DFT results

[r2SCAN+rVV10] Ag4Cd3Sn2Se9 (P1): mass density = 5.72 g cm⁻³, formation energy with respect to competing phases = 39 meV per atom, cohesive energy = 3.06 eV atom⁻¹, Fermi-level density of states = 0.01 per eV per atom